Computed values

1. Ge$_5$Se$_7$ (No. 12), (201) slab: r2SCAN+rVV10 surface energy 0.25 J/m²